DFT results

compound; case; method; remark; ¹⁷O quadrupolar coupling constant C_Q [MHz]; asymmetry η_Q of the quadrupole coupling tensor
amorphous InGaZnO4; "O atom (bonded to 1 In and 2 Ga; 3.01 Å from the defect) at an O vacancy (charge +2; the missing O was bonded to 3 In and 1 Ga; nearest metals In at 2.2 Å, Ga at 2.2 Å, In at 2.4 Å, In at 2.9 Å and Zn at 3.5 Å)"; r²SCAN; "such values missed their lab check; a learned potential made the glass"; 5.20; 0.54